First-principles data

Calculations on AuNi$_{2}$ (space group I4/mmm) with hybrid DFT (HSE06) (remark: doubtful: the cell isn't fully relaxed) yield a density of states within about 0.4 eV of the Fermi level of 0.312 states/eV per atom, a spin polarisation near the Fermi level of -32.03 % and a largest spin moment on one atom of 0.996 μB.
Calculations on CuGeSb (space group P2$_{1}$3) with PBEsol+D3(BJ) yield a density of states within about 0.4 eV of the Fermi level of 0.430 states/eV per atom.
Calculations on NbWIrO$_{9}$ (space group P3m1) with hybrid DFT (HSE06) yield a density of states within about 0.4 eV of the Fermi level of 0.241 states/eV per atom.
With HISS, we obtain for CaAg$_{2}$La (space group Immm) a density of states within about 0.4 eV of the Fermi level of 0.634 states/eV per atom.